Relaxed structures from a DFT study of Y on Ge's site in GeO2 (P3121)

They can include metastable forms and reference structures, such as a clean host or a free molecule. Learned potentials proposed many of the starting structures, and made any amorphous part.

A periodic cell (Ge41O84Y, charge -1), relaxed in HSE06:
126
Lattice="-2.4936 4.3191 -11.3491 12.4682 -4.3191 0 -9.9746 -8.6383 0" pbc="T T T"
Ge -3.648 -6.213 -11.309
Ge -1.138 -1.916 -11.303
O -4.293 -4.657 -10.861
O -6.787 -0.431 -10.868
O 3.304 -0.412 -10.862
O -9.078 -4.76 -10.819
O 0.77 -4.786 -10.8
O -1.796 -0.417 -10.753
O 8.165 0.036 -10.732
O 1.246 -7.434 -10.013
O -6.276 -2.991 -9.958
O -1.221 -3.018 -9.955
O 3.732 -2.999 -10.002
O 1.247 1.261 -10.047
O -3.916 -7.137 -9.851
O -3.819 1.231 -9.738
Ge -10.171 -4.403 -9.512
Ge -5.263 -4.311 -9.456
Ge 4.746 -4.304 -9.472
Ge 2.29 -0.013 -9.505
Ge -0.215 -4.328 -9.443
Ge 7.155 0.209 -9.385
Ge -2.798 -0.052 -9.345
O 1.282 -1.328 -8.987
O 6.225 -1.217 -8.962
O -1.235 2.934 -8.995
O -6.315 -5.59 -8.929
O -1.253 -5.608 -8.901
O 3.701 -5.587 -8.933
O -3.719 -1.46 -8.899
O -4.263 -4 -8.058
O -9.251 -3.918 -8.109
O 0.784 -3.907 -8.077
O 5.772 -3.866 -8.138
O 3.243 0.424 -8.114
O -1.702 0.319 -8.013
O -1.907 -8.122 -7.919
Ge -6.128 -6.676 -7.58
Ge 3.839 -6.7 -7.602
Ge 1.397 -2.357 -7.589
Ge 6.419 -2.329 -7.641
Ge -1.13 1.897 -7.586
Ge -1.158 -6.626 -7.489
Ge -3.616 -2.483 -7.511
O -6.978 -2.598 -7.108
O 3.031 -2.593 -7.057
O 0.524 1.731 -7.077
O -4.502 -6.93 -7.029
O 0.484 -6.9 -7.004
O -1.979 -2.692 -6.981
O 8.019 -2.596 -7.029
O 0.512 -1.66 -6.263
O 0.531 -10.348 -6.227
O 3.014 -6.082 -6.197
O -6.983 -6.034 -6.201
O -4.491 -1.812 -6.163
O 5.564 -1.716 -6.243
O -2.014 -5.924 -6.144
Ge -8.62 -6.286 -5.683
Ge -3.651 -6.258 -5.668
Ge 6.316 -6.311 -5.7
Ge -1.095 -1.952 -5.673
Ge 3.933 -1.934 -5.72
Ge 8.875 -1.94 -5.669
Ge 1.378 -6.272 -5.648
O 5.733 -4.764 -5.184
O -4.332 -4.746 -5.165
O 3.364 -0.366 -5.224
O 3.237 -9.082 -5.122
O -1.684 -9.035 -5.127
O 0.799 -4.727 -5.125
O -1.737 -0.432 -5.129
O -6.399 -3.081 -4.362
O -8.74 -7.399 -4.349
O -3.74 -7.333 -4.3
O 1.232 -7.348 -4.286
O -1.174 -3 -4.296
O 3.801 -2.991 -4.342
O 8.742 -3.005 -4.299
Ge 2.319 -0.028 -3.871
Ge 2.242 -8.657 -3.757
Ge -2.702 -8.622 -3.777
Ge -5.366 -4.365 -3.818
Ge 9.705 -4.355 -3.774
Ge 4.788 -4.307 -3.793
Ge -0.165 -4.286 -3.732
O 1.421 -1.448 -3.466
O 1.219 -9.964 -3.253
O -6.338 -5.708 -3.301
O 3.726 -5.571 -3.25
O 8.622 -5.632 -3.328
O 6.262 -1.297 -3.26
O -1.204 -5.588 -3.236
O 5.845 -3.92 -2.464
O -6.738 -8.276 -2.438
O -1.727 -8.191 -2.405
O 3.221 -8.194 -2.394
O -4.427 -3.939 -2.436
O 0.879 -3.907 -2.395
O 10.674 -3.924 -2.377
Ge -3.634 -2.45 -1.998
Ge 1.626 -2.373 -1.99
Ge 1.29 -11.008 -1.852
Ge -6.14 -6.736 -1.906
Ge -1.118 -6.656 -1.867
Ge 3.834 -6.649 -1.884
Ge 6.42 -2.381 -1.902
O -2.017 -2.713 -1.607
O 3.294 -2.664 -1.525
O 2.94 -11.251 -1.366
O -4.499 -6.947 -1.382
O 5.472 -6.91 -1.381
O 8.056 -2.599 -1.364
O 0.508 -6.906 -1.322
O 8.02 -6.086 -0.59
O 0.968 -1.578 -0.649
O -4.36 -10.382 -0.496
O 0.468 -10.242 -0.522
O -7.001 -6.093 -0.54
O -2.014 -6.023 -0.519
O 2.987 -5.996 -0.511
Ge 3.946 -1.982 -0.056
Ge 3.833 -10.648 -0.003
Ge -3.649 -6.281 -0.01
Ge 6.394 -6.277 -0.044
Y -1.013 -1.793 -0.012

A periodic cell (Ge41O84Y, net moment 1 μB), relaxed in HSE06:
126
Lattice="-2.4936 4.3191 -11.3491 12.4682 -4.3191 0 -9.9746 -8.6383 0" pbc="T T T"
Ge -6.127 -2.089 -11.308
Ge -1.133 -1.945 -11.323
Ge 3.893 -1.925 -11.339
Ge 1.338 2.362 -11.345
O 8.168 -0.121 -11
O -4.298 -4.681 -10.852
O -6.726 -0.524 -10.855
O -9.214 -4.727 -10.817
O 0.765 -4.731 -10.845
O 3.283 -0.391 -10.807
O -1.85 -0.404 -10.713
O -4.17 1.581 -10.289
O 1.215 -7.333 -9.981
O -1.223 -2.998 -9.956
O 3.832 -2.982 -9.956
O 1.215 1.272 -9.99
O -3.741 -7.178 -9.947
O -6.349 -3.149 -9.944
Ge -10.215 -4.305 -9.453
Ge -0.201 -4.315 -9.459
Ge 4.836 -4.311 -9.48
Ge 7.265 0.128 -9.53
Ge -5.278 -4.423 -9.427
Ge 2.258 -0.004 -9.45
O -6.289 -5.775 -8.988
O 1.259 -1.345 -8.975
O -1.246 -5.599 -8.947
O -4.017 -1.783 -8.895
O 6.182 -1.108 -8.941
Y -3.471 0.215 -8.942
O -1.216 3.011 -8.922
O 3.775 -5.52 -8.85
O 6.019 -3.834 -8.265
O -1.668 -8.207 -8.161
O 0.797 -3.926 -8.089
O -9.23 -3.847 -8.091
O -4.335 -4.276 -7.954
O -1.637 0.434 -7.973
O 3.197 0.36 -8.029
Ge 6.39 -2.241 -7.651
Ge -6.094 -6.75 -7.555
Ge -1.1 -6.67 -7.58
Ge 1.378 -2.372 -7.574
Ge 3.874 -6.657 -7.537
Ge -3.699 -2.711 -7.504
Ge -0.995 1.946 -7.546
O 8.086 -2.537 -7.2
O -4.469 -7.065 -7.021
O 0.534 -6.871 -7.036
O -2.014 -2.779 -7.044
O -6.961 -2.615 -7.026
O 3.021 -2.603 -7.046
O 0.662 1.839 -7.048
O 0.606 -10.27 -6.209
O -1.988 -6.061 -6.214
O -6.854 -6.025 -6.158
O 3.024 -6.008 -6.161
O 5.547 -1.778 -6.216
O 0.469 -1.736 -6.236
O -4.448 -1.93 -6.113
Ge 8.94 -1.897 -5.758
Ge -3.623 -6.325 -5.69
Ge 1.381 -6.239 -5.652
Ge -1.172 -2.015 -5.725
Ge 3.894 -1.966 -5.685
Ge 6.362 -6.357 -5.622
Ge -8.499 -6.215 -5.635
O -1.769 -9.052 -5.243
O -1.797 -0.481 -5.2
O 3.305 -0.425 -5.155
O 3.369 -8.998 -5.091
O -4.233 -4.792 -5.148
O 5.777 -4.792 -5.144
O 0.774 -4.715 -5.089
O 8.707 -2.998 -4.44
O -3.722 -7.356 -4.287
O -8.69 -7.332 -4.311
O 1.248 -7.334 -4.306
O -6.306 -3.114 -4.27
O -1.293 -3.045 -4.327
O 3.774 -3.034 -4.32
Ge 9.685 -4.314 -3.856
Ge -2.703 -8.674 -3.813
Ge 2.294 -8.611 -3.777
Ge -5.226 -4.385 -3.778
Ge 4.777 -4.346 -3.79
Ge 2.274 -0.025 -3.806
Ge -0.267 -4.311 -3.748
O 1.268 -9.931 -3.324
O -1.283 -5.631 -3.25
O 3.737 -5.629 -3.253
O 8.538 -5.515 -3.338
O 1.25 -1.346 -3.339
O 6.247 -1.333 -3.29
O -6.221 -5.696 -3.236
O -1.676 -8.268 -2.459
O 10.665 -3.85 -2.49
O -6.752 -8.287 -2.395
O -4.226 -3.88 -2.445
O 5.738 -3.921 -2.402
O 3.202 -8.191 -2.348
O 0.655 -3.867 -2.333
Ge -3.677 -2.294 -2.007
Ge 1.331 -10.975 -1.933
Ge -6.112 -6.763 -1.865
Ge -1.152 -6.711 -1.895
Ge 3.852 -6.66 -1.855
Ge 6.342 -2.375 -1.896
Ge 1.311 -2.315 -1.889
O -1.981 -2.302 -1.671
O 2.958 -11.241 -1.381
O -4.477 -7.026 -1.352
O 0.497 -6.848 -1.354
O 7.979 -2.596 -1.367
O 5.48 -6.916 -1.316
O 2.933 -2.602 -1.341
O -4.515 -10.355 -0.552
O 0.475 -10.232 -0.608
O 8.006 -6.025 -0.565
O 0.443 -1.561 -0.587
O -6.982 -6.087 -0.518
O -2.01 -6.114 -0.507
O 2.982 -5.962 -0.507
Ge -1.256 -1.696 -0.201
Ge 3.835 -10.606 -0.018
Ge -1.137 -10.514 -0.031

A periodic cell (Ge41O84Y, charge +2, net moment 1 μB), relaxed in HSE06:
126
Lattice="-2.4936 4.3191 -11.3491 12.4682 -4.3191 0 -9.9746 -8.6383 0" pbc="T T T"
Ge -6.042 -2.069 -11.265
Ge -1.092 -1.992 -11.34
Ge 1.381 2.328 -11.328
O -4.277 -4.754 -10.884
O 0.73 -4.755 -10.852
O 8.172 -0.252 -10.936
O -9.164 -4.756 -10.796
O 3.271 -0.447 -10.832
O -1.802 -0.478 -10.7
O -6.365 -0.52 -10.469
O 3.802 -3.068 -10.054
O 1.206 -7.368 -10.022
O -3.759 -7.227 -9.985
O 1.207 1.232 -9.984
O -3.884 1.507 -10.039
O -1.205 -3.012 -9.936
O -6.116 -3.08 -9.835
Ge -5.25 -4.549 -9.463
Ge -0.215 -4.359 -9.452
Ge -10.234 -4.339 -9.496
Ge 2.239 -0.069 -9.48
Ge 7.239 0.099 -9.514
Ge 4.777 -4.326 -9.429
O -6.321 -5.817 -8.986
O -3.591 -2.024 -9.041
O 1.226 -1.398 -8.998
O -1.272 2.968 -8.983
O -1.283 -5.624 -8.933
O 3.766 -5.6 -8.884
O 6.126 -1.135 -8.945
Y -4.315 0.11 -8.715
O -1.74 -8.235 -8.116
O 0.79 -3.978 -8.078
O -9.312 -3.906 -8.082
O 5.888 -3.743 -8.148
O -4.317 -4.355 -7.966
O 3.17 0.292 -8.049
O -2.051 0.493 -8.012
Ge -1.147 -6.693 -7.563
Ge 1.368 -2.417 -7.595
Ge -6.174 -6.81 -7.548
Ge 3.789 -6.714 -7.53
Ge 6.199 -2.1 -7.526
Ge -1.169 2.023 -7.55
Ge -3.598 -2.896 -7.428
O 7.871 -2.533 -7.071
O -4.554 -7.071 -6.976
O 0.483 -6.902 -7.015
O -7.043 -2.664 -7.019
O 3.009 -2.605 -7.041
O 0.419 1.654 -7
O -1.976 -2.905 -6.901
O -4.584 -1.712 -6.562
O 0.476 -1.731 -6.26
O 0.43 -10.27 -6.221
O -7.029 -6.073 -6.222
O -2.044 -6.069 -6.211
O 2.96 -5.997 -6.187
O 5.404 -1.618 -6.104
Ge -8.656 -6.278 -5.665
Ge -3.673 -6.314 -5.678
Ge 6.328 -6.291 -5.711
Ge 8.787 -1.888 -5.671
Ge 1.324 -6.229 -5.646
Ge -1.108 -2.026 -5.642
Ge 3.75 -1.934 -5.613
O -1.86 -0.48 -5.325
O -1.875 -9.03 -5.18
O 3.206 -9.037 -5.203
O -4.235 -4.724 -5.2
O 5.756 -4.732 -5.211
O 0.725 -4.692 -5.101
O 3.148 -0.395 -5.125
O 8.666 -3.046 -4.396
O -8.795 -7.3 -4.262
O 1.211 -7.305 -4.282
O 3.7 -3.05 -4.292
O -6.14 -2.98 -4.31
O -3.787 -7.28 -4.229
O -1.221 -2.962 -4.193
Ge 9.729 -4.323 -3.874
Ge 2.242 -8.616 -3.807
Ge -5.169 -4.321 -3.774
Ge 4.757 -4.343 -3.815
Ge -2.795 -8.618 -3.745
Ge -0.228 -4.304 -3.692
Ge 2.2 0.04 -3.728
O 8.707 -5.629 -3.359
O 1.216 -9.931 -3.328
O 3.762 -5.67 -3.312
O -6.196 -5.611 -3.243
O -1.262 -5.614 -3.222
O 1.215 -1.304 -3.248
O 6.172 -1.293 -3.239
O 10.757 -3.9 -2.544
O -6.742 -8.194 -2.385
O -1.737 -8.243 -2.416
O 3.247 -8.242 -2.434
O -4.171 -3.903 -2.413
O 5.75 -3.933 -2.448
O 0.736 -3.895 -2.3
Ge 1.375 -11.004 -1.968
Ge -3.576 -2.332 -1.954
Ge -6.115 -6.666 -1.859
Ge -1.108 -6.714 -1.885
Ge 3.873 -6.708 -1.916
Ge 6.342 -2.397 -1.9
Ge 1.36 -2.332 -1.846
O -1.928 -2.481 -1.456
O 3.007 -11.248 -1.424
O 0.532 -6.929 -1.361
O 5.517 -6.949 -1.403
O 3.007 -2.584 -1.364
O 8.001 -2.631 -1.434
O -4.497 -6.917 -1.254
O 0.516 -10.341 -0.604
O 8.028 -6.043 -0.565
O -1.947 -6.091 -0.489
O -6.976 -6.011 -0.498
O 3.026 -6.044 -0.542
O 5.519 -1.777 -0.497
O 0.524 -1.616 -0.498
Ge -1.116 -10.587 -0.085
Ge 6.387 -6.274 -0.06
Ge 3.836 -10.605 -0.035
Ge -1.143 -1.805 -0.049

A periodic cell (Ge41O84Y, charge +1, net moment 2 μB), relaxed in HSE06:
126
Lattice="-2.4936 4.3191 -11.3491 12.4682 -4.3191 0 -9.9746 -8.6383 0" pbc="T T T"
Ge -6.053 -2.062 -11.294
Ge -1.104 -1.988 -11.318
Ge 1.393 2.337 -11.343
O 8.188 -0.235 -10.972
O 0.772 -4.756 -10.861
O -4.26 -4.726 -10.888
O -9.16 -4.749 -10.819
O 3.282 -0.423 -10.835
O -1.74 -0.451 -10.693
O -6.409 -0.511 -10.523
O 3.804 -3.042 -10.056
O 1.235 -7.362 -10.027
O -3.728 -7.215 -9.988
O -6.279 -3.162 -9.965
O -1.198 -3.06 -9.96
O 1.224 1.249 -9.991
O -3.9 1.557 -10.03
Ge -5.253 -4.481 -9.477
Ge -0.192 -4.372 -9.468
Ge -10.199 -4.327 -9.497
Ge 2.253 -0.05 -9.477
Ge 7.267 0.1 -9.537
Ge 4.781 -4.31 -9.445
O -3.59 -1.81 -9.092
O -6.285 -5.798 -9.008
O -1.24 -5.655 -8.953
O 1.253 -1.388 -9.001
O 6.138 -1.116 -8.958
O -1.24 2.989 -8.981
O 3.749 -5.562 -8.881
Y -4.279 0.101 -8.7
O 5.883 -3.73 -8.159
O -1.711 -8.246 -8.133
O 0.811 -3.98 -8.095
O -9.265 -3.887 -8.093
O 3.188 0.323 -8.052
O -4.328 -4.24 -8.003
O -1.997 0.496 -7.949
Ge -6.138 -6.776 -7.571
Ge -1.122 -6.707 -7.571
Ge -3.561 -2.722 -7.647
Ge 1.366 -2.414 -7.601
Ge -1.139 2.036 -7.551
Ge 3.828 -6.688 -7.542
Ge 6.221 -2.093 -7.547
O -6.995 -2.608 -7.061
O 7.881 -2.507 -7.055
O -4.518 -7.041 -7.004
O 0.511 -6.917 -7.025
O 3.008 -2.605 -7.044
O 0.463 1.702 -7.013
O -2.005 -2.928 -6.919
O -4.52 -1.645 -6.551
O 0.464 -1.742 -6.271
O 0.456 -10.255 -6.222
O -2.008 -6.089 -6.21
O -6.987 -6.049 -6.231
O 2.987 -6.004 -6.187
O 5.411 -1.595 -6.135
Ge 6.405 -6.255 -5.752
Ge -3.648 -6.298 -5.69
Ge -8.614 -6.247 -5.674
Ge 1.347 -6.233 -5.658
Ge -1.143 -2.045 -5.691
Ge 8.811 -1.872 -5.673
Ge 3.768 -1.927 -5.632
O -1.834 -0.477 -5.325
O -1.836 -9.009 -5.177
O 3.244 -9.013 -5.195
O -4.216 -4.733 -5.188
O 5.775 -4.718 -5.226
O 0.736 -4.697 -5.126
O 3.156 -0.39 -5.146
O -6.127 -2.958 -4.354
O 8.7 -3.025 -4.39
O -8.768 -7.278 -4.279
O -3.784 -7.291 -4.258
O 1.231 -7.301 -4.289
O 3.731 -3.033 -4.301
O -1.214 -2.962 -4.219
Ge 9.75 -4.32 -3.886
Ge -2.776 -8.605 -3.754
Ge 2.266 -8.605 -3.805
Ge -5.173 -4.301 -3.799
Ge 4.783 -4.338 -3.833
Ge -0.22 -4.299 -3.72
Ge 2.216 0.052 -3.748
O 8.71 -5.605 -3.359
O 1.247 -9.926 -3.332
O -6.229 -5.57 -3.265
O 3.767 -5.644 -3.314
O 1.227 -1.282 -3.258
O 6.202 -1.294 -3.259
O -1.235 -5.617 -3.23
O 10.776 -3.893 -2.553
O 5.772 -3.927 -2.46
O -6.719 -8.178 -2.415
O -1.724 -8.233 -2.423
O 3.257 -8.217 -2.427
O -4.191 -3.88 -2.424
O 0.767 -3.885 -2.346
Ge 1.387 -11 -1.969
Ge -3.575 -2.32 -1.964
Ge -1.092 -6.707 -1.879
Ge 3.864 -6.674 -1.911
Ge -6.098 -6.643 -1.898
Ge 6.365 -2.391 -1.912
Ge 1.367 -2.323 -1.868
O -1.925 -2.471 -1.475
O 3.022 -11.247 -1.428
O 5.508 -6.917 -1.4
O 3.01 -2.583 -1.37
O 8.017 -2.616 -1.425
O 0.54 -6.952 -1.35
O -4.467 -6.855 -1.343
O 0.529 -10.325 -0.612
O 8.031 -6.024 -0.575
O -1.958 -6.081 -0.51
O -6.95 -6.021 -0.514
O 3.006 -6.004 -0.549
O 5.526 -1.766 -0.523
O 0.529 -1.627 -0.515
Ge -1.103 -10.558 -0.076
Ge 6.393 -6.253 -0.062
Ge -1.141 -1.811 -0.057
Ge 3.865 -10.608 -0.046

A periodic cell (Ge41O84Y, charge -1), relaxed in HSE06:
126
Lattice="-2.4936 4.3191 -11.3491 12.4682 -4.3191 0 -9.9746 -8.6383 0" pbc="T T T"
Ge 1.349 -6.323 -11.335
Ge -6.071 -2.037 -11.301
O -1.661 -0.391 -11.065
O 8.145 -0.136 -10.986
O -9.247 -4.756 -10.811
O 0.769 -4.769 -10.834
O -4.284 -4.691 -10.836
O -6.678 -0.481 -10.82
O 3.267 -0.428 -10.824
O -1.23 -2.98 -10.059
O -4.119 1.628 -10.124
O 1.203 -7.384 -9.962
O -3.779 -7.217 -9.952
O -6.332 -3.131 -9.971
O 3.762 -3.043 -10.01
O 1.235 1.273 -9.989
Ge -0.248 -4.286 -9.502
Ge 4.806 -4.321 -9.47
Y -2.959 0.016 -9.47
Ge 2.256 -0.023 -9.461
Ge 7.229 0.088 -9.516
Ge -10.235 -4.362 -9.429
Ge -5.268 -4.394 -9.423
O -6.288 -5.734 -8.974
O -1.279 -5.58 -8.963
O 1.235 -1.331 -8.96
O 3.765 -5.595 -8.922
O -4.124 -1.608 -8.851
O 6.152 -1.15 -8.935
O -1.225 2.951 -8.888
O -1.716 -8.192 -8.153
O -9.232 -3.888 -8.084
O 0.736 -3.908 -8.111
O 5.8 -3.831 -8.13
O 3.217 0.363 -8.058
O -4.322 -4.17 -7.972
O -1.69 0.398 -7.843
Ge -6.1 -6.744 -7.568
Ge -1.132 -6.654 -7.6
Ge 3.862 -6.678 -7.567
Ge 1.335 -2.373 -7.57
Ge 6.379 -2.273 -7.626
Ge -3.754 -2.573 -7.51
Ge -1.059 1.915 -7.469
O 0.502 -6.896 -7.064
O -2.055 -2.658 -7.092
O 8.032 -2.501 -7.122
O -4.469 -7.022 -7.038
O -6.977 -2.612 -7.024
O 2.976 -2.606 -7.043
O 0.619 1.787 -7.017
O 0.57 -10.243 -6.155
O -6.873 -6.044 -6.167
O -2 -6.036 -6.22
O 2.997 -6.01 -6.21
O 0.444 -1.739 -6.218
O 5.505 -1.721 -6.218
O -4.469 -1.942 -6.039
Ge -3.634 -6.3 -5.69
Ge 1.36 -6.26 -5.689
Ge -1.212 -1.971 -5.735
Ge 3.866 -1.954 -5.697
Ge 8.89 -1.882 -5.726
Ge 6.327 -6.341 -5.614
Ge -8.515 -6.238 -5.638
O -1.755 -9.01 -5.186
O 3.324 -9.016 -5.151
O 0.725 -4.738 -5.16
O 3.246 -0.426 -5.153
O -4.262 -4.776 -5.149
O 5.766 -4.769 -5.141
O -1.776 -0.448 -5.128
O -1.349 -3.065 -4.378
O 8.692 -2.968 -4.378
O -8.675 -7.297 -4.263
O -3.752 -7.334 -4.292
O 1.257 -7.34 -4.328
O -6.345 -3.111 -4.268
O 3.743 -3.025 -4.328
Ge -2.723 -8.635 -3.789
Ge 2.292 -8.63 -3.804
Ge -5.239 -4.359 -3.771
Ge -0.293 -4.312 -3.809
Ge 4.757 -4.323 -3.794
Ge 9.672 -4.284 -3.814
Ge 2.271 -0.011 -3.768
O 1.27 -9.931 -3.293
O 3.756 -5.646 -3.288
O 8.552 -5.506 -3.285
O 1.219 -1.289 -3.268
O 6.224 -1.301 -3.28
O -6.228 -5.667 -3.211
O -1.274 -5.633 -3.246
O -4.216 -3.87 -2.451
O 0.697 -3.862 -2.458
O -6.693 -8.275 -2.396
O 3.31 -8.257 -2.442
O -1.732 -8.238 -2.415
O 5.72 -3.895 -2.409
O 10.657 -3.847 -2.445
Ge -3.659 -2.299 -1.969
Ge 1.341 -10.977 -1.902
Ge -6.087 -6.742 -1.85
Ge -1.079 -6.711 -1.887
Ge 3.948 -6.728 -1.933
Ge 6.334 -2.354 -1.897
Ge 1.292 -2.344 -1.873
O -1.974 -2.364 -1.59
O 2.965 -11.268 -1.355
O 0.574 -6.985 -1.448
O 5.596 -6.923 -1.421
O 2.935 -2.602 -1.361
O 7.969 -2.584 -1.365
O -4.441 -6.952 -1.349
O 0.476 -10.25 -0.576
O -4.524 -10.349 -0.547
O -6.976 -6.111 -0.494
O -1.939 -6.096 -0.487
O 3.123 -6.131 -0.539
O 8.03 -6.04 -0.519
O 0.437 -1.622 -0.543
Ge 1.437 -6.234 -0.106
Ge -1.262 -1.728 -0.118
Ge -1.142 -10.53 -0.016
Ge 6.389 -6.273 -0.009
Ge 3.821 -1.972 -0.004
